First-principles data

According to r2SCAN+rVV10 shifted to the HSE06 gap, Sc(NO₃)₂(OH)·3H₂O (P1̄, No. 2) has a refractive index at long wavelengths of 1.60, an electronic permittivity of 2.57, a refractive index at 589 nm of 1.62, a birefringence at long wavelengths of 0.268, a birefringence at 589 nm of 0.286 and a Abbe number of 45. Measurements on ScOH(NO3)2(H2O)3 (phase not stated) find a refractive index of 1.564 (at 589 nm, middle principal value).

At the r2SCAN shifted to the HSE06 gap level, BrH₂LaS₂ (P2₁/m, No. 11) shows a refractive index at long wavelengths of 2.08, an electronic permittivity of 4.33, a refractive index at 589 nm of 2.15, a birefringence at long wavelengths of 0.024, a birefringence at 589 nm of 0.032 and a Abbe number of 22.

According to r2SCAN shifted to the HSE06 gap, BaSr2WN4 (Pmn21) has a refractive index at long wavelengths of 2.23, an electronic permittivity of 4.98, a refractive index at 589 nm of 2.34, a birefringence at long wavelengths of 0.029, a birefringence at 589 nm of 0.037 and a Abbe number of 15.

According to r2SCAN+rVV10 shifted to the HSE06 gap, C4H4Al2Br6N2 (P21/c) has a refractive index at long wavelengths of 1.76, an electronic permittivity of 3.09, a refractive index at 589 nm of 1.81, a birefringence at long wavelengths of 0.080, a birefringence at 589 nm of 0.104 and a Abbe number of 18.